First-principles data

Mg2Zn3 in Cmce was studied in DFT (r2SCAN), where its mean atomic volume equals 17.5 Å³/atom. Within r²SCAN+rVV10, CsLiO in Cmce is found to have a mean atomic volume of 19.3 Å³/atom.